Computed values

Compound	Space group	Case	Method	Ionization potential [eV]
Ge₅Si₁₁	No. 8	(112) slab, top layer Ge₂Si₆, then Ge₃Si₅, from the bulk band edges	HSE06	5.25
NaGdSe₂	No. 166	(0001) slab, top layer half a plane of Na, then Se, from the bulk band edges	HSE06	3.76
YMnAlO₅	No. 55	(010) slab, top layer half a plane of Y, then half a plane of O, half a plane of O, half a plane of Y and Al, from the bulk band edges	r2SCAN+U	5.84
Ba₂Cu(BO₃)₂	No. 12	(311̄) slab, top layer O, then B, from the bulk band edges	r2SCAN	5.16